PBEsol+D3(BJ) gives Cs2SbOF5 (I4mm, No. 107) an electron effective mass of 0.98 m_e.
DFT-PBEsol predicts that the (100) surface of LiZnPO4 (I-4) (4.7 Å film) has an ionization potential of 7.63 eV.
DFT-r2SCAN predicts that ScNbPd6 (P4/mmm, No. 123) has an electronic density of states near the Fermi level (within about 0.4 eV) of 0.428 states/eV per atom.
MVS gives Cs4Na4Tl4BiSb3 (R3m, No. 160) a calculated bandgap of 0.87 eV.
DFT-r2SCAN predicts that a substitutional Ba impurity at the K site in K2ZnO2 (Ibam, No. 72) (1 of 12 replaced) has a length of lattice vector a of 6.093 Å, a b lattice parameter of 10.42 Å, a c of 5.442 Å, a doped-site bond distance d_avg, averaged over the 10 nearest neighbours of 3.011 Å and a change in cell volume per atom of 3.520 %.
DFT-PBEsol predicts that the (010) surface of SrCa5Zn6 (Cmmm) (7.8 Å film) has an electronic density of states near the Fermi level (within about 0.2 eV) of 0.894 states/eV per atom.
DFT-HSE06 predicts that La3In3Sc2O12 (R3, No. 146) has a density of 5.936 g/cm³, an average nearest-neighbour interatomic distance of 2.158 Å, a length of lattice vector a of 9.471 Å, a c of 11.27 Å, an average bond length from In to its 6 closest atoms of 2.242 Å and an average bond length from La to its 6 closest atoms of 2.402 Å.
DFT (LDA) predicts that a substitutional Hg impurity at the Ag site in Ag2MnF5 (C2/c, No. 15) (1 of 8 replaced) (remark: doubtful: it includes the strain energy of another functional's geometry) has an energy of substitution of 0.02 eV.
DFT-r2SCAN gives the Pb3Sn2Se5(001) surface (Immm, No. 71) (slab thickness = 10.7 Å) an ionization potential of 4.88 eV.
r2SCAN+D3(BJ)-ATM gives the ordered Ba0.5Ca0.5Te2(100) surface (P4/nbm, No. 125) (slab thickness = 3.4 Å) a γ_surf of 0.57 J m⁻².
HSEsol gives Zr11ScNb2Rh10 (Cm, No. 8) an electronic density of states near the Fermi level (within about 0.4 eV) of 0.530 states/eV per atom.
DFT-r2SCAN gives the AuO(110) surface (I41/a, No. 88) (slab thickness = 7.2 Å) an average nearest-neighbour interatomic distance of 2.002 Å, an extent of the slab's atomic coordinates along the surface normal of 6.368 Å and a minimum atomic pair distance r_min of 1.924 Å.
DFT-PBEsol gives the UAl4(100) surface (Imma, No. 74) (slab thickness = 4.3 Å) (remark: not the ground state) an electronic density of states near the Fermi level (within about 0.2 eV) of 1.826 states/eV per atom, a spin polarization P close to the Fermi level of 57.47 % and a largest atomic spin magnetic moment of 1.985 Bohr magnetons.
DFT-PBEsol predicts that the Ta4CN3(11-20) surface (P-6m2, No. 187) (slab thickness = 7.4 Å) has a calculated bandgap of 0.00 eV.
DFT-HSE06 gives a substitutional Sb impurity at the Os site in OsBr4 (Cmmm, No. 65) (1 of 6 replaced) (remark: doubtful: it includes the strain energy of another functional's geometry) an energy of substitution of -1.02 eV.
DFT-HSE06 gives a substitutional Re impurity at the Ni site in rhombohedral Ni3C (1 of 24 replaced) an electronic density of states near the Fermi level (within about 0.4 eV) of 0.324 states/eV per atom.